Simulation summary

| Formula | Symmetry | System | Functional | Remark | VBM depth below vacuum [eV] | experimental value |
|---|---|---|---|---|---|---|
| ordered Ge0.5Si0.5O2(100) slab | Cmmm | film 6.1 angstroms in thickness | GGA-PBEsol | - | 8.20 | - |
| Cd2ZnCl6 | C2/m | ultrathin sheet, 2 ML | revPBE+D3(BJ) | - | 7.81 | - |
| PbMgO2(100) slab | P4/nmm | film 9.6 angstroms in thickness | PBE+D3 | - | 4.76 | - |
| ordered Na0.5Li0.5C(100) slab | Imm2 | film 4.1 angstroms in thickness | GGA-PBE | - | 4.67 | - |
| TiSnS4(110) slab | Imma | film 10.0 angstroms in thickness | GGA-PBEsol | - | 6.20 | - |
| ordered MoSe0.5S1.5 | Cm | ultrathin sheet, 2 ML | rev-vdW-DF2 | doubtful | 5.52 | - |
| Al5PAs3Sb | R3m | (11-20) surface, 8.1 Å film | revTPSS | - | 5.23 | - |
| carbon | - | substitutional Si dopant in a sheet, at an equibiaxial in-plane strain of +3.2%, 1 of every 32 replaced | GGA-PBEsol | - | 4.50 | - |
| Li2PdH4 | I4/mmm | (101) surface, 7.4 Å film | SCAN | - | 5.78 | - |
| GST-225(010) slab | Cm | film 12.0 angstroms in thickness | DFT-LDA | - | 4.82 | - |
| ordered GaP0.8As0.2(010) slab | Cm | film 7.9 angstroms in thickness | PBE0@PBE | - | 6.03 | - |
| InAlPAs(010) slab | Pm | film 14.3 angstroms in thickness | PBE0@PBE | - | 5.95 | - |
| beta-silicon nitride(0001) slab | - | film 7.3 angstroms in thickness | PBE+D3 | - | 5.76 | - |
| In2Ga2AlP5(010) slab | Imm2 | film 4.0 angstroms in thickness | HSE06 hybrid DFT | - | 5.83 | - |
| Si3H | P-3m1 | sheet, 2 layers | HSE06@PBE | - | 4.96 | - |
| SnGe2Se2Te(11-20) slab | P3m1 | film 8.3 angstroms in thickness | GGA-PBEsol | - | 4.90 | - |
| YSc4N5(100) slab | C2/m | film 18.8 angstroms in thickness | revPBE | - | 3.29 | - |
| ordered PbTe0.5S0.5(11-20) slab | R-3m | film 4.4 angstroms in thickness | HSE06 hybrid DFT | - | 5.18 | - |
| indium monotelluride | - | neutral vacancy on the Te sublattice in a sheet, 36 atoms/cell | GGA-PBEsol | - | 5.26 | - |
| CdSnSb2(11-20) slab | P3m1 | film 9.2 angstroms in thickness | GGA-PBEsol | - | 4.62 | - |
| 3C-silicon carbide(110) slab | F-43m | H-passivated thin film, t = 13.9 Å | PBE+D3(BJ) | - | 5.06 | - |
| GaAlPSb(11-20) slab | R3m | film 8.2 angstroms in thickness | GGA-PBEsol | - | 5.04 | - |
| PbSn3O4 | Amm2 | ultrathin sheet, 2 ML | LAK | doubtful | 3.70 | - |
| ordered Ga0.2Al0.8Sb(100) slab | Imm2 | film 4.4 angstroms in thickness | r2SCAN meta-GGA | - | 5.28 | - |
| B1 cesium chloride(110) slab | - | film 14.6 angstroms in thickness | HSE06 hybrid DFT | - | 6.45 | CsCl (Pm-3m): ionisation energy = 7.71 eV (photoelectric threshold) |
| Si2CGe | P3m1 | (11-20) surface, 6.9 Å film | GGA-PBE | - | 4.58 | - |
| wurtzite CdSe | P63mc | (10-10) surface, 11.1 Å film | rVV10 | - | 5.64 | CdSe (P63mc): ionisation energy = 6.65 eV |
| chalcopyrite copper aluminium diselenide(110) slab | I-42d | film 7.9 angstroms in thickness | GGA-PBE | - | 5.07 | - |
| InAlO3(10-10) slab | P63/mmc | film 8.5 angstroms in thickness | GGA-PBEsol | - | 5.79 | - |
| SnSSe | Cm | sheet, 2 layers | PBEsol+D3(BJ) | doubtful | 5.96 | - |
| YAgF4 | R-3m | (11-20) surface, 7.9 Å film | GGA-PBE | - | 6.16 | - |
| GeSSe | P3m1 | ultrathin sheet, 1L | r2SCAN meta-GGA | doubtful | 6.31 | - |